DFT results

formula, symmetry, case, functional, remark, result
TaNbAl6, C2/m, -, GGA-PBE, doubtful: it includes the strain energy of another functional's geometry, formation energy from the elements -0.4 eV atom⁻¹
CuAl2, No. 164, "Ag_Cu center, on 1 of 9 sublattice sites", PW91, doubtful, DOS near E_F (about ±0.4 eV) 0.251 states/eV per atom